Computed values

Hf2N in P42/mnm, (110) biaxial strain, ε = -1.2% | PET-OMat-S (machine-learned potential) | E(ε) − E(0) 5.475 meV/atom | average in-plane normal stress (+ tensile, − compressive) -4.727 GPa